formula, method, remark, reaction energy with each species adsorbed separately [eV]
reaction [CH3][N]1[SiH]2[N]([CH3])[C]12[CH3]* → cyclo[C(CH3)(NCH3)N(CH3)SiH]* on Ir(111), rev-vdW-DF2, not checked against measurements; a pose with a barely broken bond is lower; a bond is so stretched that an adsorbate may be little more than its pieces, 0.40
the reaction SiHCl* → SiCl* + H* on Si-terminated C54-TiSi2(111), r2SCAN+rVV10//rev-vdW-DF2, not checked against measurements, 0.12